compound, symmetry, case, functional, remark, result
ordered Cd0.5Hg0.5Se0.25Te0.75, No. 115, -, vdW-DF2, -, C33 36.53 GPa; C44 14.50 GPa; VRH Poisson's ratio 0.347
Hf8C3N2, No. 12, -, SCAN+rVV10, -, mean density of states in a window of roughly ±0.4 eV centred on EF 0.375 states/eV per atom
Ca2ZrO4, No. 55, "P_O center (5-fold site), 1 in 16", HSE, -, computed largest energy gap near the Fermi level 1.771 eV; computed energy of the lowest unoccupied state relative to the highest occupied state 1.469 eV; net magnetic moment of the simulation cell (spin only) 1 Bohr magnetons; maximum local spin moment 0.518 Bohr magnetons
ZrTiVN4, Cmc21, -, PET-OMat-S (machine-learned potential), -, isotropic shear modulus μ (Hill approximation) 140.2 GPa; Young's modulus E in the Hill approximation 336.1 GPa; maximum zone-centre vibrational frequency of the computational cell 720.6 1/cm; VRH Poisson's ratio 0.199; longitudinal acoustic velocity (polycrystalline average) 8.086 km/s; transverse wave speed cT in a polycrystalline solid 4.958 km/s
Mn2PtNi9, No. 65, "C_i (q = 0) center, 24-atom cell", GGA-PBEsol, -, mean density of states in a window of roughly ±0.4 eV centred on EF 1.248 states/eV per atom; DOS spin polarization near EF -3.73 %; net magnetic moment of the simulation cell (spin only) 19.43 Bohr magnetons; maximum local spin moment 3.242 Bohr magnetons
Ag2SiSeTe2, No. 36, "(010) surface plane, 11.1 Å film", HISS, -, computed smallest valence-to-conduction band gap at the same k-point 1.956 eV
Y2SbTe, No. 123, -, BEEF-vdW, doubtful, mean density of states in a window of roughly ±0.4 eV centred on EF 0.393 states/eV per atom
MgPt5Sn, No. 123, "Mg_Pt (q = 0) center (12-fold site), 28-atom cell, from the pure elements", GGA-PBEsol, -, energy of formation -1.1 eV